{"formula": "O vacancy with added Cl near the interface of SiO2 on the (001) surface of Si (model 2)", "case": "0.8 Å from interface 1 on the Si side", "xc": "DFT-HSE06", "remark": "one site in one model; not checked against measurements", "E_bind (isolated Cl atom reference, E_F = E_VBM(Si), > 0 if bound) [eV]": 2.37, "binding energy referenced to a single Cl atom in vacuum (Fermi level midway between the Si VBM and CBM, positive for exothermic binding) [eV]": 1.80}
{"formula": "O vacancy with added Cl near the interface of SiO2 on Si0.75Ge0.25(001) strained to Si", "case": "at a depth of 0.3 Å in the Si0.75Ge0.25 from interface 1", "xc": "DFT-HSE06", "remark": "one site in one model; not checked against measurements", "energy required to remove the Cl atom to a free neutral atom at fixed defect charge 0 [eV]": 2.12, "energy gain upon attaching an isolated chlorine atom with the electron chemical potential at the VBM of Si0.75Ge0.25 [eV]": 3.05, "E_bind(Cl) (isolated-atom reference, exothermic positive, E_F at midgap of Si0.75Ge0.25) [eV]": 2.60, "Cl binding energy E_b (free-atom reference, positive if bound, E_F at the Si0.75Ge0.25 CBM) [eV]": 2.25}
{"formula": "Cl-decorated O vacancy near the SiO2/Si3N4 interface", "case": "in the amorphous Si3N4, 0.2 Å away from interface 1", "xc": "DFT-r2SCAN", "remark": "one site in one model; the defect moves or rebonds away from this site; not checked against measurements", "energy required to remove the Cl atom to a free neutral atom at fixed defect charge +1 [eV]": 4.67, "dissociation energy for release of a free Cl atom, E_F at midgap of a-Si3N4 [eV]": 2.51}
{"formula": "V_O with added Cl near the a-Al2O3/a-SiO2 interface", "case": "in the amorphous Al2O3, 0.6 Å away from interface 1", "xc": "DFT-HSE06", "remark": "one site in one model; not checked against measurements", "energy required to remove the Cl atom to a free neutral atom at fixed defect charge +1 [eV]": 4.15, "dissociation energy for release of a free Cl atom, E_F at midgap of a-Al2O3 [eV]": 3.45}
{"formula": "near-interfacial V_O (Cl added) in HfSiO4/Si(001)", "case": "depth 0.4 Å into a-HfSiO4 above interface 1, the upper Si(001) face", "xc": "HISS", "remark": "one site in one model; not checked against measurements", "energy required to remove the Cl atom to a free neutral atom at fixed defect charge +1 [eV]": 3.19, "binding energy referenced to a single Cl atom in vacuum (Fermi level midway between the Si VBM and CBM, positive for exothermic binding) [eV]": 2.63, "E_b vs. free Cl atom (E_F = E_C of Si, positive if bound) [eV]": 1.93}